Sr2Au2Al3 in C2/m, monoclinic by DFT (r2SCAN) → plasma frequency 4.32 eV, rms Fermi velocity 5.93 ×10⁵ m/s, resistivity times mean free path 17.7 ×10⁻¹⁶ Ω m², lowest plasma frequency 3.41 eV, highest plasma frequency 4.81 eV, resistivity times mean free path along best axis 15.0 ×10⁻¹⁶ Ω m²
Y3CS2 in Immm, orthorhombic by DFT (r2SCAN) → field gradient Vzz (C) 1.42 ×10²¹ V/m², field gradient's asymmetry (C) 0.26, field gradient Vzz (S) 1.18 ×10²¹ V/m², field gradient's asymmetry (S) 0.68, quadrupole coupling size (S) 1.98 MHz, highest NQR line (S) 1.06 MHz